Calculated properties

MgCdZn2Te2S2 in P2 / WC / effective mass of electrons: 0.13 m_0
Br3 Cl1 Cs1 Cu2 Tl1 in P1, No. 1 / HSE / volume per atom: 36.7 A^3/atom
InGa3P2As2 in P3m1 / HSE / volume per atom: 23.0 A^3/atom
Fe1 Sb1 Zn1 in P4/nmm, No. 129 / r2SCAN+rVV10 (remark: doubtful: a missing or small moment may come from starting with too little spin, or none) / volume per atom: 16.1 A^3/atom
Br3 I1 Nb2 O2 in P1, No. 1 / r2SCAN+rVV10 / unit-cell parameter a: 3.878 Å / unit-cell parameter b: 7.171 Å / cell parameter along the c axis: 7.352 Å / ρ: 5.077 g/cm^3 / average nearest-neighbor distance ⟨d$_{NN}$⟩: 2.254 Å
Cu1 Gd1 O2 in P6$_{3}$/mmc, No. 194, -1% equibiaxial strain in (0001) / r²SCAN / net magnetization: 1.75 μB/atom
As2 Rh1 in P2$_{1}$/c, No. 14 / GGA-PBEsol / calculated bandgap energy: 0.26 eV; vs measured: optical gap = 1.15 eV (300 K, direct)
CoSi in Pnma, +1.2% biaxial strain in the (001) plane / HSE / calculated bandgap energy: 0.00 eV
F in Cmce, No. 64, 2 GPa / rVV10 / volume per atom: 11.7 A^3/atom
Ga1 O4 Ta1 in F$\bar{4}$3m, No. 216 / MS-B86bl / ΔE$_{f}$: -2.29 eV/atom
Mg1 Pt2 Ti2 in Immm, No. 71, at the lattice parameters of MgSc$_{2}$Pt$_{2}$ / AM05 / mean density of states in a window of roughly ±0.2 eV centred on E$_{F}$: 1.121 states/eV per atom / spin polarization P close to the Fermi level: 24.28 % / max. atomic spin moment m$_{s}$: 0.236 μB
K2 Pt3 Te4 in Fmmm, No. 69 / r²SCAN / volume per atom: 30.8 A^3/atom
Bi1 Mo3 in Pm$\bar{3}$n, No. 223 / DFT-LDA / volume per atom: 16.7 A^3/atom
herzenbergite (SnS), +3% equibiaxial strain in (001) / GGA-PBEsol / E(ε) − E(0): 6.520 meV per atom / mean in-plane normal stress in the tension-positive convention: 1.443 GPa
Mg1 Se2 Te2 Zn3 in Pm, No. 6 / DD-r2SCANH / calculated lowest direct bandgap: 2.246 eV
Hf1 Pt3 Zn3 Zr2 in Amm2, No. 38 / r²SCAN / ΔE$_{f}$: -0.90 eV/atom